Calculated properties

reaction Mo((CH3)3CN)2(N(CH3)2)2* → Mo((CH3)3CN)2(CH3NCH2)(N(CH3)2)* + H* on Mo(110) precovered with 24.0 B per nm², slab area 1.75 × 10⁻¹⁴ cm² per cell; optB88-vdW//rev-vdW-DF2 (remark: the same calculation in rev-vdW-DF2 missed its lab check on clean surfaces' barriers; the barrier may be too high, as the path starts above the reactants' lowest state; the search may have missed a lower arrangement of the layer; it binds differently on the clean surface; the clean surface's cell may differ in width); energy of the transition state less that on the clean surface, both relative to the gas: 1.88 eV